DFT results

LAK on r2SCAN geometries gives a Zn atom (bonded to 5 O; 2.94 Å from the defect) at an O vacancy holding two H (charge +2; as one H on metal and a hydroxyl; the missing O was bonded to 4 Zn; nearest metals Zn at 1.8 Å, Zn at 1.9 Å, Zn at 2.1 Å, Zn at 2.4 Å and Zn at 3.4 Å) in amorphous Ga-Zn-O with Ga:Zn = 1:2 (remark: such values missed their lab check; a learned potential made the glass) a ⁶⁷Zn NMR quadrupolar coupling parameter C_Q of 13.4 MHz.
r2SCAN ΔSCF on r2SCAN+rVV10 geometries gives a C atom (in a molecule with no bond to the surface; bonded to H and 2 C) of intact adsorbed 2,2,6,6-tetramethyl-3,5-heptanedione (enol) on hydroxylated α-Al2O3(0001) surface with 15.3 bridging OH groups per nm² (coverage 0.73 per nm²) (remark: not checked against measurements) a core-level C 1s binding-energy shift (relative to C bonded to H and 2 C in gaseous Hthd) of -0.33 eV, an initial-state part of the C 1s shift (relative to C bonded to H and 2 C in gaseous Hthd) of 0.38 eV and a final-state (screening) part of the C 1s shift (relative to C bonded to H and 2 C in gaseous Hthd) of -0.71 eV.
B3LYP-D4/C-PCM with no outer waters gives aqueous [Ce(C4H5O6)(H2O)6]²⁺ (square antiprismatic, doublet, ligand bound by 1 alcohol OH and 1 carboxyl O, protonated at alcohol O, carboxyl O and coordinated alcohol O; ligand, in any protonation state: L-tartrate) a r(O–H) for the most positive H of 0.970 Å, a vibrational zero-point energy of 643.7 kJ/mol and a CN(Ce) of 8.
LC-ωPBE-D3(BJ)/SMD//B3LYP-D4 gives the aqueous cleavage of the Si-O bond of Si(OSiH3)2(OH)-OH (a cluster model of SiO2) by HF with HCl (3 further explicit waters, etchant at 1 mol/L, its parts already together, associative path) (remark: this method missed its lab check; the change with temperature is unreliable) a log10 of the reaction rate per bond in 1/s from the Eyring equation at 80 °C with the preassociated etchant complex at 1 M of 1.9.
LAK on r2SCAN+rVV10 geometries gives Cd_In-substituted γ-InSe (R3m) at an Cd fraction of 2% on the In site, 3.4×10²⁰ cm⁻³ (bulk layered crystal, periodic array of neutral dopants, site beside 3 Se and 1 In (in its layer's upper half, along z), at the undoped r2SCAN+rVV10 lattice, site symmetry 3m, no spin-orbit coupling) (remark: not checked against measurements; another form is close in energy, and other methods may prefer it) a VBM energy of the doped crystal relative to the pristine VBM, after alignment at the host cores of 0.054 eV, a spectral weight retained by the valence band edge of 97 %, a proportion of the VBM wavefunction residing on Cd of 1.5 %, an energy shift of the bottom of the conduction band on doping, with the cores of the host atoms lined up of 0.040 eV, an unfolded weight at the conduction band edge E_c of 99 % and a Cd contribution to the conduction band minimum of 0.5 %.
LDA on rescaled PBEsol geometries gives the Fe solute atom at the (111) surface of Pt (space group Fm-3m) (unreconstructed, with the B step (close-packed, with a triangular microfacet), on the vicinal (332) surface with terraces 12.8 Å wide, one Fe per 8.3 Å of step, with Fe as an adatom on the terrace, in an hcp hollow) a Fe site moment, m(Fe) of 3.2 μB.
HSE06 hybrid DFT gives the tantalum–nitrogen complex (Ta_Hf–N_i) in m-HfO2 (charge +1, spin 1/2, about C1 symmetry, nucleus: O with 2 Hf at 2.07 Å and 1 Ta at 2.09 Å, 2.61 Å from the atom with the most spin) (remark: this charge is never the stable one; the sign means little, as η is near 1) a C_Q(¹⁷O) of -1.51 MHz and an EFG asymmetry parameter η of 0.95.
RPBE ΔSCF on r2SCAN+rVV10 geometries gives a surface Cu atom (bonded to 9 Cu, and to Cl of the adsorbate; 0.1 Å above the adsorbate-free surface's top heavy atom) beside intact adsorbed CH3Cl on bare Cu(111) surface (coverage 1.14 per nm²) an E_B(Cu 2p3/2) (E_F = 0, calibrated to one experimental line) of 932.57 eV and a XPS chemical shift of Cu 2p3/2 from the substrate component of -0.24 eV.
LAK on r2SCAN+rVV10 geometries predicts that 2H-WS2 (P63/mmc) substitutionally doped with manganese to 7.7×10²⁰ cm⁻³ (4.17% of the tungsten sites) (bulk layered crystal, periodic array of neutral dopants, at the undoped r2SCAN+rVV10 lattice, site symmetry mm2, no spin-orbit coupling) (remark: not checked against measurements; another form is close in energy, and other methods may prefer it; the valence band edge is ill-defined) has a computed band centre of the majority-spin Mn d impurity band in the band gap above the VBM of 0.79 eV, a computed bottom of the majority-spin Mn d level in the gap, above the valence band edge of 0.63 eV, a computed upper edge of the majority-spin Mn d in-gap level relative to the VBM of 0.91 eV, an occupation of the Mn d level in the gap, majority spin of 0.0 % and a manganese share of the majority-spin Mn d band in the band gap of 51 %.
ωB97M-V/SMD//B3LYP-D4 with 12 explicit outer waters gives C3H4N2 binding to [Pd(C3H4N2)(H2O)3]²⁺ in water (giving [Pd(C3H4N2)2(H2O)2]²⁺ + H2O) (ligand, in any protonation state: imidazole) (remark: this method missed its lab check; the method's mean absolute error on like measurements is 2.5 log units; a structure keeps a stray imaginary mode) a log K for binding at 25 °C of 9.7 and a ΔG°_rxn(25 °C) of -55.1 kJ/mol.
HSE06-D3(BJ)//r2SCAN+rVV10 gives the ligand transfer F* + Si(CH3)3(OCH3) → OCH3* + SiF(CH3)3, which hands OCH3 to a top Li atom (originally bonded to 5 F) on LiF(100) (1.18 nm² cell) (remark: not checked against measurements; a surface atom is also pulled from its site) a reaction energy from the separated reactants to the adsorbed products, before desorption of 1.21 eV.
transition-state theory with Eckart tunneling on ωB97M-V//ωB97X-D3(BJ) predicts that the gas-phase protolysis Pt(CH3)3Cp + CH3OH → Pt(CH3O)(CH3)3 + CpH (remark: this method missed its lab check on rates) has a log₁₀[k_∞(100 °C)/(cm³ molec⁻¹ s⁻¹)] of -29.6, a log₁₀[k_∞(200 °C)/(cm³ molec⁻¹ s⁻¹)] of -26.0, a log₁₀[k_∞(300 °C)/(cm³ molec⁻¹ s⁻¹)] of -24.0 and a log₁₀[k_∞(400 °C)/(cm³ molec⁻¹ s⁻¹)] of -22.6.